Formula  System  Functional  Remark  Vertical optical emission energy, conduction band to defect, charge -3 before capture [eV]  Optical ionization energy (vertical) for electron detrapping from charge -4 [eV]
monoclinic HfO2  Re incorporated on the Hf sublattice, μ_tot(q = -3) = 0 μB, μ_tot(q = -4) = 1 μB, q = -3 in a metastable atomic configuration  r2SCAN  one charge is never the lowest (negative U); a lower electronic state was found; such energies were too low in their lab check  0.16  2.04